First-principles data

| Formula | Space group | Method | Result |
|---|---|---|---|
| NiRuCu3 | Imm2 | r²SCAN | a-axis length 2.523 Å; unit-cell edge length b 3.642 Å; lattice constant c 12.77 Å; ρ 9.916 g/cm³; mean NN distance 2.503 Å; shortest Cu–X distance (X in the first shell) 2.479 Å |
| cobalt zirconium silicide Co2ZrSi2 | I4/mmm | r²SCAN | a-axis length 3.719 Å; lattice constant c 9.600 Å; ρ 6.634 g/cm³; mean NN distance 2.357 Å; shortest Co–X distance (X in the first shell) 2.225 Å; maximum first-shell Co–neighbour separation r_max 2.225 Å |